Calculated properties

At the r²SCAN level, Cu incorporated on the Ni sublattice (Cu_Ni) in Al2FeNi (P4/mmm) (1 of 8 replaced) shows a substitutional energy of 0.7 eV.